Compound; Space group; System; Theory; Remark; Result
hydroxylated wurtzite ZnO(0001), OH_br density = 5.6 nm⁻² (br = bridging); -; reaction O-H* + SiH3(NiPr2) → O-SiH3* + HNiPr2 (first ligand exchange), surface supercell of 1.08 nm²; r2SCAN+rVV10; "this method missed its lab check on barriers; a barrierless path may exist; a higher saddle may lie on the way; other bonds change too; the path ends above the lowest product, and the step's own rise may be far lower; the polar slab has an unscreened field"; overall barrier (largest rise from any state to a later one, desorption included) 1.35 eV
aqueous equilibrium [Ce(H2O)8]³⁺ + C2F3O2⁻ ⇌ [Ce(C2F3O2)(H2O)8]²⁺; -; ligand, in any protonation state: trifluoroacetate; ωB97M-V/SMD//B3LYP-D4 with no outer waters; "this method missed its lab check; the method's mean absolute error on like measurements is 9.3 log units"; "log10 of the binding constant at 25 °C 2.3; standard Gibbs energy of reaction at 25 °C -13.2 kJ/mol"
bare β-Ga2O3 (010) surface; -; "surface Ga atom (bonded to 5 O; 1.7 Å below the adsorbate-free surface's top heavy atom) beside intact adsorbed HfCl4, coverage = 0.73/nm2"; PBEsol ΔSCF on r2SCAN+rVV10 geometries; "its lab check passed, but had no case like this; the surface is metastable, as it has a lower form; its calibration, in a metal, may not carry over; at best metastable, as a reacted form is lower; a bond of the surface opens"; core-level Ga 2p3/2 binding energy (from the vacuum level of the adsorbate-free surface, calibrated to one measured line) 1123.26 eV
polar orthorhombic Hf0.75Zr0.25O2 with Ti substituting for 3.12% of the cations; -; zero external stress, single Hf23Zr8TiO64 SQS cell, concerted ferroelectric switching via tetragonal geometry; DFT-PBEsol; not checked against measurements; "switching barrier 62.6 meV per formula unit; energy of the reversed state relative to the start, with the dopants left in place -0.7 meV per formula unit; spontaneous polarization (half the charge switched along c) 54.4 μC/cm²"
AlP:O (F-43m, [O] = 1.5×10²¹ cm⁻³, 6.25% of the P sublattice); -; periodic impurity array (q = 0), undoped r2SCAN latt. params., site sym. 3m, w/o SOC; DFT-r2SCAN; not checked against measurements; "shift of the valence band edge on doping (aligned at the host's cores) -0.044 eV; spectral weight kept by the valence band edge 83 %; share of the valence band edge on O 1.0 %; spin splitting of the valence band edge (minority minus majority) 0.020 eV; shift of the conduction band edge on doping (aligned at the host's cores) 0.050 eV; spectral weight kept by the conduction band edge 82 %"
decomposition of chemisorbed or physisorbed RuHF4 to surface-bound RuF4 and H on Al/Ru-terminated RuAl(110); -; -; r2SCAN+rVV10//rev-vdW-DF2; "this method puts whole depositions too far uphill; the energy of spin polarization is rev-vdW-DF2's; the slab's lower magnetic state isn't used"; reaction energy (each species adsorbed separately) -0.76 eV
CF2C(O)O adsorbed on Ir(111) already carrying 5.8 O adatoms per square nanometre; -; A = 1.03 nm²; RPBE//rev-vdW-DF2; the same calculation in rev-vdW-DF2 missed its lab check on clean surfaces; "formation energy (against H2O(g), CH4(g), HF(g) and H2(g)) 6.11 eV; change in adsorption energy from the clean surface (positive if weaker) 0.41 eV"
In_Se point defect in suspended monolayer 1T-PtSe2; -; -; DFT-HSE06; such sites, shapes and spins missed their lab check; "net spin moment (charge +1) 0.0 μB; distance from the In atom to its nearest neighbour, Pt (charge +1) 3.30 Å; Bader charge of the In atom (charge +1) 0.61 e; net spin moment (charge 0) 3 μB; distance from the In atom to its nearest neighbour, Pt (charge 0) 2.79 Å; Bader charge of the In atom (charge 0) 0.70 e"
amorphous In-Ga oxide (In:Ga = 1:2); -; "In atom (with a share of the trapped electrons; neighbours O at 2.19, 2.20, 2.23, 2.27 and 2.29 Å; nearest metal In at 2.83 Å; 2.08 Å from the defect) at an O vacancy holding one H (charge -1; as H on metal; the missing O was bonded to 2 In and 2 Ga; nearest metals In at 1.8 Å, Ga at 2.0 Å, In at 2.1 Å, Ga at 2.5 Å and Ga at 3.7 Å)"; HSE06 on r2SCAN geometries; "such values missed their lab check, which had only other elements; a learned potential made the glass; metals trap two of the electrons, and in HSE06 such forms are almost never as stable as charge +1"; "quadrupole coupling C_Q of ¹¹⁵In -205 MHz; field-gradient asymmetry η 0.76"
phosphosilicate glass (PSG) with P:Si = 1:8 (Si32P4O74 model); -; reaction P=O + H2 → P(H)-OH of one molecule with one P=O bond, attack on P with 4 O ligands, at one double bond of length 1.46 Å selected for a low TS, its O attached to 1 P; rev-vdW-DF2 on r2SCAN+rVV10 geometries; "the same calculation in r2SCAN+rVV10 missed its lab check on reaction energies; the glass is a bond-switching model"; reaction energy (from the free gas and the empty glass, negative if favourable) 0.91 eV
amorphous In-Ga-Zn oxide (In:Ga:Zn = 3:1:1); -; "In atom (bonded to 3 O and 2 H; to 5 O without the defect; 1.85 Å from the defect) at an O vacancy holding two H (charge 0; as two H on metals; the missing O was bonded to 2 In and 1 Ga; nearest metals In at 1.8 Å, Ga at 2.0 Å, In at 2.9 Å, Zn at 3.1 Å and In at 3.3 Å)"; HSE06 on r2SCAN geometries; "such values missed their lab check, which had only other elements; a learned potential made the glass; includes a lasting rearrangement of the glass"; quadrupole coupling C_Q of ¹¹⁵In 395 MHz
indium zinc oxide (amorphous, 1 In per 5 Zn); -; O atom (bonded to 4 Zn at 1.99 to 2.06 Å), defect-free quenched configuration #6; DFT-r2SCAN; "such values missed their lab check; a learned potential made the glass"; "quadrupole coupling C_Q of ¹⁷O -3.26 MHz; field-gradient asymmetry η 0.55"
Pd substituting for one Si atom at a depth of 0.4 Å in Si-terminated TaSi2(10-12); -; -; BEEF-vdW on rescaled rev-vdW-DF2 geometries; the same calculation in rev-vdW-DF2 missed its lab check on pure metals; "substitution energy (Pd taken from solid Pd, Si returned to solid Si) 0.42 eV; segregation energy (from the like site 4.2 Å deep, negative if this site is favored) -0.92 eV"
BeTe; F-43m; cleavage on the (110) plane, cut between atomic planes 2.00 Å apart, with Be and Te outermost on both sides; DFT-r2SCAN; -; "rigid separation energy (at a rigid opening of 0.15 Å) 0.050 J/m²; rigid separation energy (at a rigid opening of 0.3 Å) 0.171 J/m²; rigid separation energy (at a rigid opening of 0.45 Å) 0.331 J/m²; rigid separation energy (at a rigid opening of 0.6 Å) 0.505 J/m²; rigid separation energy (at a rigid opening of 0.8 Å) 0.733 J/m²; rigid separation energy (at a rigid opening of 1.05 Å) 0.983 J/m²"
third intermediate in the aqueous oxidation of the Si-Si bond of SiF3-SiH2SiH3 (a cluster model of silicon) by HO2⁻; -; "3 further explicit waters, etchant at 1 mol/L, multistep oxidation; at this point: adduct"; ωB97M-V/SMD//B3LYP-D4; -; "Si-Si Wiberg bond order (bond to the leaving group) 0.84; intrinsic atomic orbital charge on the central Si 1.67 e; intrinsic atomic orbital charge on the leaving Si 0.09 e; Si-O Wiberg bond order (new bond) 0.56"
amorphous ZrO2 on amorphous SiO2; -; "Zr atom (bonded to 6 O at 1.95 to 2.46 Å and 1 H at 1.98 Å; bonded to the added H; 1.4 Å into the amorphous ZrO2 from the interface) at interstitial H (charge -1; 3.1 Å into the amorphous ZrO2 from the interface) in a stack"; r2SCAN ΔSCF on HSE06 geometries; "atoms' shifts narrowly missed their lab check; one small model of the interface"; core-level Zr 3d binding-energy shift (relative to the mean line inside the amorphous ZrO2 without the defect) -0.29 eV